Computed values

Within AM05, Tl3Fe (space group P4_2/mnm, tetragonal) is found to have a N(E) within ~0.4 eV of EF of 0.611 states/eV per atom, a spin polarization near EF of -10.22 % and a largest atomic spin magnetic moment of 2.483 Bohr magnetons.
Within PBEsol, spinel Ni3Se4 ((001) in-plane biaxial strain of +1.5%, no out-of-plane cell relaxation) is found to have a N(E) within ~0.4 eV of EF of 0.647 states/eV per atom, a strain energy of 5.773 meV/atom and a mean in-plane stress σ∥ (positive = tensile) of 3.473 GPa.